The recoil ejection of SiHBr from the surface of HBr-modified Si(100) (5.1 HBr nm⁻² added to the bare p(2×2) buckled-dimer surface) (recoil: 10.37 eV to whole SiHBr, direction: outward normal, Si-Si bonds to surface: 2, depth of group's Si below highest atom: 2.12 Å, cell: 1.18 nm², temperature: 0 K, one trajectory) was studied in r²SCAN molecular dynamics, where its max. SiHBr restoring force equals 3.62 eV/Å, its vertical displacement of SiHBr at maximum force equals 1.23 Å, its angle between the SiHBr velocity and the surface normal at the moment of escape equals 6 degrees, its lateral kinetic energy of SiHBr as it clears the surface equals 0.02 eV, its kinetic energy of the SiHBr group about its centre of mass as it comes free equals 1.29 eV and its slab kinetic energy as SiHBr clears the surface equals 1.29 eV.